Task: estimate the r2SCAN on HSE06 geometries result for B on Si's site next to interstitial Li in α-quartz SiO2 (P3221) (charge +1, spin 1/2, about C1 symmetry, nucleus: O with 2 Si at 1.60 to 1.62 Å, 2.61 Å from the atom with the most spin) (remark: in a test radical the isotropic part was over 25% off the all-electron value).
Answer: isotropic hyperfine parameter a for ¹⁷O -5.00 MHz and ¹⁷O dipolar hyperfine coupling T (A∥ = a_iso + 2T) -5.32 MHz

Q: What does r2SCAN+rVV10 give for a shorted capacitor of polar (Pca21) ZrO2 (001) between Ti-ended TiN(111) electrodes (8 cation planes thick, rock-salt TiN strained to fit the film, abrupt single-domain model, polarization counted from cubic fluorite, with 1/2 N added for each outermost cation at its top interface, polarized toward the top interface, planes counted from the interface that the polarization points away from) (remark: not checked against measurements)?
A: The DOS at the Fermi level in cation layer 1 is 0.25 per eV per cation, the DOS at the Fermi level in cation layer 2 is 0.018 per eV per cation, the DOS at the Fermi level in cation layer 3 is 0.0023 per eV per cation, the DOS at the Fermi level in cation layer 4 is 0.00036 per eV per cation, the DOS at the Fermi level in cation layer 5 is 0.00078 per eV per cation and the DOS at the Fermi level in cation layer 6 is 0.011 per eV per cation.

Q: What does PBE0-D3(BJ)//ωB97X-D3(BJ) (ωB97X-V for some structures) give for the gas-phase protolysis Ru(Me-amd)2(CO)2 + CH3CH(CH3)OH → Ru(CH3CH(CH3)O)(Me-amd)(CO)2 + HMe-amd (HMe-amd: N,N'-dimethylacetamidine, Me-amd: N,N'-dimethylacetamidinate) (remark: the same calculation in ωB97M-V missed its lab check on transition metals' reaction enthalpies)?
A: The ΔH_r(T = 298 K) is 108.3 kJ/mol.

Q: What does ωB97M-V/SMD//B3LYP-D4 give for the first intermediate in the aqueous cleavage of the Si-O bond of Si(CH3)(OH)2-OSi(OH)3 (a cluster model of a low-k organosilicate) by H3PO4 with H3O⁺ (3 further explicit waters, etchant at 1 mol/L, its parts already together, associative path; at this point: adduct)?
A: The Si-O Wiberg bond order (bond to the leaving group) is 0.70, the charge of the central Si in Knizia's intrinsic atomic orbital scheme is 1.79 e and the intrinsic atomic orbital (IAO) charge of the departing oxygen is -1.01 e.

Q: What does rev-vdW-DF2 give for the band of the antisymmetric C-H stretch of CH3 bonded to N (the 3rd highest in wavenumber of 3 such; 2 modes per cell) at the reacting site after the step SiMe2(NMe2)2 → SiMe2(NMe2)* + NMe2* on (-111)-oriented monoclinic HfO2 with a bare surface (1.3 nm² cell) (remark: the product may have lower forms)?
A: The average bond length for the stretching mode is 1.114 angstrom.

Q: What does PW6B95-D3(BJ)//ωB97X-D3(BJ) give for the vapor-phase oxidative addition (OA) step MoI4 + N2H4 → Mo(NH2)2I4 (remark: the same calculation in ωB97M-V missed its lab check on transition metals' reaction enthalpies)?
A: The ΔH_r(T = 298 K) is -51.0 kJ/mol.

Q: What does PBEsol at r2SCAN's lattice give for a hydrogen interstitial defect neighboring tin at a substitutional site in diamond (C) (charge +1, nearly C3v symmetry, local vibrational mode: the highest of 2, mainly a stretch of C-H)?
A: The ω_harm is 3047 cm^-1.

Q: What does r2SCAN give for cleavage fracture on (0001) planes in hexagonal BeO (P63mc, No. 186) (wurtzite structure, with a stepped cut in a cell of 5.39 × 5.39 Å at 60°) (remark: not checked against measurements; may depend on the slab's thickness)?
A: The work of cleavage into two relaxed surfaces with the energetically most favourable structure found at the r2SCAN level is 4.38 J/m^2.

Task: estimate the HSE06 on r2SCAN geometries result for an O atom (bonded to 2 In and 1 Ga at 1.83 to 2.36 Å) in amorphous InGaO_x (In/Ga = 1/1) (defect-free, quenched sample 8) (remark: such values missed their lab check; a learned potential made the glass).
Answer: C_Q(¹⁷O) 5.80 MHz

Task: estimate the r2SCAN result for a Si dangling bond (backed by three O) with added CH3 near the interface of SiO2 on Si0.75Ge0.25(110) strained to Si (4.3 Å into the amorphous SiO2 from interface 2) (remark: one site in one model; the site was built around H, so may be tight; a lower structure may be missing; not checked against measurements).
Answer: E_bind (>0 = bound) relative to free CH3•, charge 0 before and after 3.95 eV, binding energy (positive if bound) relative to a free CH3 radical, Fermi level at the VBM of Si0.75Ge0.25 3.65 eV, binding energy of CH3 relative to the free radical (positive = bound), Fermi energy at the Si0.75Ge0.25 gap centre 3.93 eV and energy released on binding a free CH3 radical, E_F at the CBM of Si0.75Ge0.25 3.95 eV

Q: What does HSE06 give for aluminum-site scandium neighboring aluminum-site calcium in wurtzite AlN (charge 0, spin 1/2, about C1 symmetry, nucleus: Ca with 4 N at 2.18 to 2.23 Å, part of the defect, 2.23 Å from the atom with the most spin) (remark: the isotropic part lacks core polarization)?
A: The A_iso(⁴³Ca) is -14.0 MHz and the anisotropic ⁴³Ca hyperfine constant b (A∥ = a + 2b) is -8.12 MHz.

Q: What does PBE0-D3(BJ)/SMD//B3LYP-D4 with 12 explicit outer waters give for [Pb(C2H7NO)(H2O)3]²⁺ = [Pb(C2H7NO)(OH)(H2O)]⁺ + H2O + H⁺ (aqueous) (ligand, in any protonation state: ethanolamine) (remark: the same calculation in ωB97M-V/SMD missed its lab check; the method's mean absolute error on like measurements is 2.2 log units; a structure keeps a stray imaginary mode)?
A: The −log K_a at 25 °C is 4.4.

Task: estimate the ωB97M-V//ωB97X-D3(BJ) result for the gas-phase protolysis Ru(dmpd)2 + N2H4 → Ru(NH2NH)(dmpd) + Hdmpd (Hdmpd: 2,4-dimethyl-1,3-pentadiene, dmpd: 2,4-dimethylpentadienyl).
Answer: Eckart tunneling correction factor for the highest transition state at 100 °C 1, Eckart tunneling correction factor for the highest transition state at 200 °C 1, Eckart tunneling correction factor for the highest transition state at 300 °C 1 and Eckart tunneling correction factor for the highest transition state at 400 °C 1

Task: estimate the RPBE result for Ga at the Σ3 (111)[1-10] symmetric tilt grain boundary of bcc Mo (one solute atom per 0.69 nm²) (remark: only its sign in r2SCAN was checked against measurements).
Answer: change in Griffith work of interfacial separation per solute atom (Rice-Wang, negative if embrittling), solute kept at the site where cleavage finds it -0.13 eV

Task: estimate the r2SCAN+rVV10//rev-vdW-DF2 result for solid Mn(C5H5)(C3H4)(CO)2 (C3H4 has SMILES C=C=C) (molecular crystal, space group P21/c, 8 formula units per primitive cell) (remark: the same calculation in rev-vdW-DF2 missed its lab check on differences between like compounds).
Answer: static sublimation energy without vibrational contributions 95.6 kJ/mol and ΔH_sub(298 K) estimated as ΔE_static − 2RT 90.6 kJ/mol

Q: What does r2SCAN give for He_i at the Si-terminated core of the 90° Shockley partial of a basal-plane dislocation in hexagonal SiC (P63mc, No. 186) (4H polytype, Burgers vector 1/3⟨1-100⟩, line along ⟨11-20⟩, glide plane (0001), core structure: glide set, with the double-period reconstruction, one defect per 12.3 Å of line)?
A: The He nearest-neighbour distance at the dislocation core (q = 0) is 2.12 angstrom, the Löwdin atomic charge of He at the dislocation core (defect charge state 0) is 0.09 e, the distance from the dislocation core center to the most stable site, q = 0 is 1.5 angstrom and the excess Voronoi volume, in the undecorated dislocation core, of the lowest-energy site for defect charge 0 is 5.0 %.